Calculated properties

AsSeBr (P2_1/m)
functional: PET-MAD-S 1.6+D3(BJ) (machine-learned potential)
volume: 26.7 Å^3/atom

Ba3SrZn2Bi2Sb2 (Pm)
functional: HSE06
volume: 36.4 Å^3/atom

RhCo7 (Fm-3m)
functional: r²SCAN
volume: 11.4 Å^3/atom

Fe2CoPd (C2/m)
functional: PET-OMat-S (machine-learned potential)
volume: 12.7 Å^3/atom

NaPbSeCl (R3m)
functional: LDA
volume: 25.3 Å^3/atom

RbCl2 (I4/mmm)
functional: PBEsol
volume: 34.1 Å^3/atom

Ti4CuZn (P4/mmm)
functional: r²SCAN
volume: 15.6 Å^3/atom

Cu4SnGeS6 (Cm)
functional: PET-OMat-S (machine-learned potential)
volume: 19.6 Å^3/atom

SrSeF6 (C2/m)
functional: PBEsol
remark: doubtful
volume: 19.3 Å^3/atom

Nb2AlC (R-3m)
functional: r²SCAN
volume: 14.8 Å^3/atom

L21 TiCo2Al
functional: PBEsol
volume: 11.9 Å^3/atom

TaNi5 (F-43m), ε_[111] = +2.4%, uniaxial
functional: EAM (force field)
volume: 12.0 Å^3/atom

GeNi3Si2 (P4mm)
functional: HSE06
volume: 12.5 Å^3/atom

Hf3Se2 (I4/mmm), ε_[110] = +1%, uniaxial
functional: r2SCAN+D3(BJ)
volume: 21.1 Å^3/atom

Zr3S2Se4 (P-3m1), -1% (0001) biaxial strain
functional: r2SCAN+rVV10
volume: 24.3 Å^3/atom

Ba2WO4 (I4/mmm)
functional: PBEsol
volume: 15.2 Å^3/atom